{"compound": "As₃CsGeRb₄", "space_group": "Pnma", "system": "temperature: 300, mass of: As, mass: 31.0", "method": "Boltzmann equation in r²SCAN, with As's mass set to 31", "orientation-averaged phonon thermal conductivity at room temperature from the Boltzmann transport equation using r²SCAN and a modified mass for one element [W m-1 K-1]": 0.42, "largest eigenvalue of κ_lat (r2SCAN, phonon BTE, T = 300 K, one element's mass altered) [W m-1 K-1]": 0.53, "r2SCAN BTE phonon thermal conductivity κ_ph in the direction of poorest heat conduction at room temperature, with one element assigned a different mass [W m-1 K-1]": 0.31, "lattice thermal conductivity anisotropy κ_max/κ_min at room temperature with one element's mass changed (BTE, r2SCAN)": 1.70, "isotopically pure average lattice thermal conductivity at room temperature (r2SCAN, BTE, one element's mass changed) [W m-1 K-1]": 0.42, "mean relative phonon linewidth at room temperature (BTE, r2SCAN, one element's mass changed) [%]": 5.08}
{"compound": "ordered In₁.₂Ga₀.₈Te₅", "space_group": "P4/m", "method": "an independent-particle absorption spectrum (r²SCAN+rVV10, shifted to HSE06's gap)", "remark": "by direct transitions alone, 0.12 eV above the indirect gap", "threshold energy hν for an absorption coefficient of 1 per micron [eV]": 1.60}